First-principles data

Calculations on a Zr atom (in C9H17N2Zr; bonded to 2 N and 5 C, and to 3 O of the surface) of the adsorbed product of the step O-H* + ZrCp(NMe2)3 → O-Zr(C5H5)(NMe2)2* + HNMe2 on hydroxylated α-Al2O3 (0001) facet with bridge-bonded OH at a surface concentration of 15.3/nm² (coverage 0.73 per nm²) with r2SCAN+rVV10 (remark: the product may have lower forms) yield a z coordinate relative to the highest non-hydrogen atom of the slab without adsorbate of 1.8 Å.

With r2SCAN+rVV10, we obtain for a Mo atom (bonded to 2 O and 2 Cl, and to 2 O of the surface) of intact adsorbed MoO2Cl2 on hydroxylated monoclinic HfO2(-111) surface (2.3 terminal OH/nm², 2.3 bridging OH/nm²) (coverage 0.76 per nm²) a z coordinate relative to the highest non-hydrogen atom of the slab without adsorbate of 0.9 Å.

Calculations on a C atom (bonded to 3 F and C; C-F 1.34 to 1.35 Å, C-C 1.52 Å) of intact adsorbed hexafluoroacetylacetone (enol) on bare (001) surface of C54-TiSi2 (coverage 0.64 per nm²) with r2SCAN+rVV10 (remark: the thin slab distorts; the surface is metastable, as it has a lower form) yield a z coordinate relative to the highest non-hydrogen atom of the slab without adsorbate of 3.8 Å.

With r2SCAN+rVV10, we obtain for a Ru atom (in C10H9Ru; bonded to 8 C, and to 2 Al and 2 Ru of the surface) of reacted RuCp2 (split into C10H9Ru (on Al and Ru) and H (on Ru)) on clean RuAl(110) surface (coverage 1.00 per nm²) (remark: other products may be lower) a z coordinate relative to the highest non-hydrogen atom of the slab without adsorbate of 2.3 Å.

Calculations on an F atom (in C4F5; bonded to C; F-C 1.32 Å; one of 4 alike) of reacted hexafluorobutadiene (split into C4F5 (on Si) and F (on Si)) on silicon (100) surface (2×1) whose dimers each carry one hydrogen atom and one OH group, with all the groups on the same side of the row (coverage 0.85 per nm²) with r2SCAN+rVV10 (remark: other products may be lower) yield a z coordinate relative to the highest non-hydrogen atom of the slab without adsorbate of 2.2 Å.

Calculations on an F atom (bonded to Hf; F-Hf 1.90 Å; one of 2 alike) of intact adsorbed HfF4 on amorphous SiO2 surface at a coverage of 4.1 Si-CH3 groups per nm² (coverage 0.69 per nm²) with r2SCAN+rVV10 (remark: one small patch, and a learned potential made the glass) yield a z coordinate relative to the highest non-hydrogen atom of the slab without adsorbate of 1.1 Å.

With r2SCAN+rVV10, we obtain for an O atom (bonded to C, and to Si of the surface; O-C 1.30 Å, O-surface Si 1.81 Å) of intact adsorbed W(CO)6 on clean NiSi(010) surface (indexed in Pnma with b as the shortest axis) (coverage 0.89 per nm²) (remark: the thin slab distorts; the surface is metastable, as it has a lower form; a bond of the surface opens) a z coordinate relative to the highest non-hydrogen atom of the slab without adsorbate of 1.5 Å.